DFT results

Compound; Space group; System; Method; Remark; Result
amorphous SiO2 surface bearing 4.1 OH groups per nm²; -; reaction O-H* + PH3 → O-PH2* + H2, 1.45 nm² supercell, gas pressure 10 Pa; transition-state theory on r²SCAN+rVV10; "this method missed its lab check on sticking probabilities; one patch of a glass that a learned potential made; the slab has a lower form"; "log10 of the net turnover frequency in s⁻¹ at 150 °C, neglecting competing reactions -28.6; log10 of the net turnover frequency in s⁻¹ at 250 °C, neglecting competing reactions -23.0; log10 of the net turnover frequency in s⁻¹ at 350 °C, neglecting competing reactions -19.2; log10 of the net turnover frequency in s⁻¹ at 450 °C, neglecting competing reactions -16.4"
the reaction CH2NH2* → CH2NH* + H* on Al/Rh-terminated RhAl(110); -; -; RPBE//rev-vdW-DF2; -; transition-state energy relative to the adsorbed reactant 1.07 eV
polar o-ZrO2 co-doped with cation-site Sc (12.5%) and anion-site F (6.25%); -; fully relaxed, one Zr28Sc4O60F4 special quasirandom structure (SQS), single-domain, x_1 along the long axis and x_3 along P, with P referenced to fluorite; r²SCAN+rVV10; -; "clamped-ion e33 0.59 C m⁻²; internal-strain term of e33 -1.91 C m⁻²; C33 (clamped-ion) 409 GPa"
bare Al(111); -; "O atom (bonded to H and C, and to Al of the surface; donating an H bond to O) of intact adsorbed acetylacetone (enol), coverage 0.91 per nm²"; r²SCAN on r²SCAN+rVV10 geometries; -; "ground-state QTAIM charge of O -1.29 e; Bader charge of O with the core hole (hole charge included) -0.86 e; extra electrons in the adsorbate's Bader volumes with the core hole relative to the ground state (overestimate of charge transfer) 0.43"
amorphous oxide with a metal composition of In:Ga:Zn = 4:2:3; -; "O atom (of a hydroxyl; neighbours Zn at 2.01 Å (which has 4 O), Zn at 2.05 Å (5 O), In at 2.25 Å (4 O); H at 0.978 Å; 0.98 Å from the defect) at interstitial H (charge -1; as a hydroxyl; nearest metals Zn at 2.3 Å, Ga at 2.5 Å, Zn at 2.6 Å, In at 2.8 Å and Zn at 2.9 Å)"; HSE06 on r²SCAN geometries; "such values missed their lab check; a learned potential made the glass; it may ionize in a larger cell; metals trap two of the electrons, and in HSE06 such forms are almost never as stable as charge +1; includes a lasting rearrangement of the glass"; "electric quadrupole coupling constant C_Q of the O-17 nucleus -5.29 MHz; quadrupole asymmetry parameter η 0.26"
the gas-phase dissociative ionization e⁻ + MoF2Cl3 → MoFCl3 + F⁺ + 2 e⁻; -; -; CCSD(T)//ωB97X-D3(BJ); "not checked against measurements; some of this molecule's thresholds have a large triples correction"; thermochemical threshold E_th(0 K) 20.85 eV
wurtzite Al0.67Sc0.33N in which Mg replaces 8.33% of the cations and O replaces 8.33% of the anions; -; zero external stress, random alloy modelled by one Al28Sc16Mg4N44O4 SQS, no domain walls; GGA-PBEsol; the same calculation in r2SCAN+rVV10 missed its lab check; "d33 46.7 pm/V; d31 -16.2 pm/V; d15 -2.3 pm/V; substrate-clamped piezoelectric response d33,f along c 19.81 pm/V"
indium gallium oxide (amorphous, 1 In per 1 Ga); -; "Ga atom (neighbours O at 1.78, 1.79 and 1.90 Å; nearest metal In at 2.93 Å; 1.79 Å from the defect) at an O vacancy (charge +1; the missing O was bonded to 1 In and 2 Ga; nearest metals In at 1.5 Å, Ga at 1.8 Å, Ga at 3.5 Å, Ga at 3.5 Å and In at 3.5 Å)"; r2SCAN meta-GGA; "not checked against measurements; a learned potential made the glass; this method's Ga and In couplings were 30 to 70% too small in two measured radicals; the isotropic part lacks core polarization; this form is never the stable one in HSE06"; "isotropic component of the ⁶⁹Ga hyperfine coupling tensor 523 MHz; principal hyperfine parameter A_ii(⁶⁹Ga), smallest by absolute value 476 MHz; intermediate-magnitude ⁶⁹Ga A-tensor principal component 477 MHz; ⁶⁹Ga hyperfine principal value (largest in magnitude) 616 MHz"
reaction Ir(EtCp)(chd)(g) → Ir(s) + 35/4 C(s) + 17/4 CH4(g); -; chd: 1,3-cyclohexadiene; RPBE//rev-vdW-DF2; this method missed its lab check, putting depositions too far uphill; "electronic energy change of the reaction, ΔE -4.66 eV; Δ_rG at 200 °C, p_i = 1 bar for every gas -6.84 eV; Δ_rG at 300 °C, p_i = 1 bar for every gas -7.24 eV; Δ_rG at 400 °C, p_i = 1 bar for every gas -7.62 eV"
the aqueous cleavage of the Si-N bond of Si(NH2)2(OH)-NHSiH3 (a cluster model of silicon nitride) by H3PO4; -; 3 further explicit waters, etchant at 1 mol/L, associative path; ωB97M-V/C-PCM//B3LYP-D4; "this method missed its lab check; probably overstates the barrier, as another protonated group would leave first; ωB97M-V's Si-N barriers are far below those from measured etch rates"; "ΔG‡ at 25 °C (maximum rise in G from the reactants or any prior on- or off-path minimum) 55.4 kJ mol⁻¹; common logarithm of the transition-state theory (TST) rate per bond per second in 1 molar etchant at 25 °C 3.1"
pristine Cu(111); -; "methoxo(methyl)bis(methylcyclopentadienyl)hafnium adsorbed on a full inhibitor layer of acetylacetone (enol) (bound by Hacac → C5H7O2* + ½ H2; 2.7 per nm²), 1.48 nm² supercell, gas pressure 10 Pa"; transition-state theory on optB88-vdW//r²SCAN+rVV10; "not checked against measurements; the inhibitors move aside, over an unknown barrier; with estimated vibrations"; log10 θ_eq of the intact molecule at 250 °C, neglecting reactions -7.8
the reaction Si3H8* + Br* → SiH3SiH2SiH2* + HBr* on Si-terminated C54-TiSi2(111); -; -; harmonic transition-state theory on rev-vdW-DF2; this method missed its lab check on barriers; "lg(k_f/s⁻¹) at 200 °C, site-normalised, unit coverages 1.7; lg(k_f/s⁻¹) at 300 °C, site-normalised, unit coverages 3.7; lg(k_f/s⁻¹) at 400 °C, site-normalised, unit coverages 5.1; log10 of the reverse reaction rate per site in s⁻¹ at unit coverages and 300 °C 9.9"
non-polar orthorhombic (Pbcn) HfO2 with Si on 6.25% of the cation sites, with the dopants filling adjacent cation planes in turn, normal to the polar phase's b axis; -; Hf30Si2O64 supercell, zero stress; GGA-PBEsol; not checked against measurements; energy relative to the polar o-phase (Pca2_1) 30.1 meV per formula unit
beta-Ga2O3; C2/m; interstitial O, charge -1, spin 1/2, about Ci symmetry, nucleus: Ga with 4 O at 1.83 to 1.91 Å, 4.58 Å from the atom with the most spin, mean of 2 alike; DD-PBE0 on HSE06 geometries; this charge is never the stable one; "nuclear quadrupole coupling constant (NQCC) of gallium-69 26.6 MHz; ∫(ρ↑ − ρ↓) dV over the atom's Voronoi cell 0.001 electrons"
gas-phase reaction Ag(hfac)(SMe2) → Ag(hfac) + Me2S; -; hfac: hexafluoroacetylacetonato; CCSD(T)//PBE0-D3(BJ); not checked against measurements; bond dissociation enthalpy at 298 K 120.0 kJ mol⁻¹
substrate-free film of 10 cation planes cut parallel to (110) from a halite-type MgO crystal (Fm-3m); -; 2×2 supercell, 2 × (NH substituted for O) per 50 Å² cell on each surface; r²SCAN+rVV10; "not checked against measurements; sensitive to the arrangement of H"; "cation interlayer relaxation Δd_1,2 vs. bulk (counted from the higher-E_vac surface) -12.0 %; cation interlayer relaxation Δd_2,3 vs. bulk (counted from the higher-E_vac surface) 5.7 %; cation interlayer relaxation Δd_3,4 vs. bulk (counted from the higher-E_vac surface) -2.2 %; cation interlayer relaxation Δd_4,5 vs. bulk (counted from the higher-E_vac surface) 1.0 %; cation interlayer relaxation Δd_5,6 vs. bulk (counted from the higher-E_vac surface) -0.8 %; cation interlayer relaxation Δd_6,7 vs. bulk (counted from the higher-E_vac surface) 1.1 %"